Q: What does r2SCAN+rVV10 give for In4As3Te in I-42m?
A: The bulk modulus is 46 GPa.

Task: estimate the r2SCAN, from the Fermi surface result for Cs1 Ho2 Te3 in R3m.
Answer: mean plasma frequency 2.74 eV

Q: What does r2SCAN+rVV10 give for Cs1 P2 Sc1 Se6 in Cm?
A: The magnetic moment is 0.00 μB/atom.

Q: What does r2SCAN meta-GGA give for Al1 C4 N1 Si4 in Cmc21?
A: The shear modulus is 184 GPa and the Young's modulus is 434 GPa.

Q: What does r2SCAN+rVV10 give for TaOCl3 in P63/m?
A: The density is 3.77 g/cm³, the energy above competing phases is 65 meV/atom and the cohesive energy is 5.04 eV/atom.

Task: estimate the r2SCAN+rVV10 result for Ge1 Mg1 Sb2 in I-42d.
Answer: bulk modulus 46 GPa

Task: estimate the r2SCAN meta-GGA result for Bi3 Na1 in Pmmm.
Answer: formation energy -0.14 eV/atom

Task: estimate the Boltzmann equation in PET-MAD, on a structure that the potential relaxed and DFT didn't result for NaGa2ON in R3m (temperature: 300).
Answer: mean lattice thermal conductivity at 300 K by the Boltzmann equation in a learned potential 7.14 W/(m K), lattice thermal conductivity in its best direction at 300 K by the Boltzmann equation in a learned potential 9.13 W/(m K), lattice thermal conductivity in its worst direction at 300 K by the Boltzmann equation in a learned potential 3.16 W/(m K), ratio of the best direction's lattice thermal conductivity to the worst's at 300 K by the Boltzmann equation in a learned potential 2.89, mean lattice thermal conductivity with one isotope of each element at 300 K by the Boltzmann equation in a learned potential 7.21 W/(m K) and mean width of the phonons, as a share of their frequency, at 300 K by the Boltzmann equation in a learned potential 2.76 %

Task: estimate the r2SCAN meta-GGA result for Al1 C2 N1 Si2 (20-21) in P63mc (remark: may be polar).
Answer: surface energy 2.90 J/m2

Q: What does r2SCAN meta-GGA give for Cs4 Ni1 P3 Pd1 Sb1 in Imm2?
A: The bulk modulus is 17 GPa.

Task: estimate the r2SCAN meta-GGA result for Li3 Nb7 Pd2 in P4/mmm (spin-orbit: if heavy).
Answer: logarithmic mean energy of the phonons that couple in r2SCAN, with any correction for spin-orbit coupling 14.1 meV, London penetration depth without defects in r2SCAN, with any correction for spin-orbit coupling 58 nm, coherence length without defects in r2SCAN, with any correction for spin-orbit coupling 48 nm, spread of the superconducting gap over the Fermi surface in r2SCAN, with any correction for spin-orbit coupling 59 %, product of λ and the phonons' mean square energy in r2SCAN, with any correction for spin-orbit coupling 270 meV² and thermodynamic critical field at 0 K 90 mT

Q: What does r2SCAN+rVV10 give for CuPd2O3 in Cccm (temperature: 300)?
A: The share of the heat-carrying phonons' scattering that is by four-phonon collisions at 300 K by the Boltzmann equation in r2SCAN is 10.2 % and the free path beyond which half of the heat is carried at 300 K by the Boltzmann equation in r2SCAN is 185.8 nm.